Simulation summary

compound & symmetry & case & theory & remark & result \\
\hline
Y5Ni2Sn & Fmmm, no. 69 & neutral Sn monovacancy (V_Sn), relative to the pure elements, supercell of 32 atoms & LDA & doubtful: it includes the strain energy of another functional's geometry & formation energy 3.2 eV \\
Sc3GaO & Cmcm, no. 63 & (110) surface plane, 12.7 Å thick film & SevenNet-l3i5 (machine-learned potential) & - & γ_surf 0.9 J/m^2 \\